{"formula": "Ti diffusion along the Σ5 (001) twist grain boundary in fcc Al", "xc": "PBEsol", "remark": "the same calculation in r2SCAN missed its lab check", "segregation energy from its most stable site in bulk Al (negative if bound) [eV]": -0.22}